formula; symmetry; case; functional; computed band gap Eg [eV]
Al2Co; I4/mmm; in the RuAl2 lattice; PBEsol; 0.00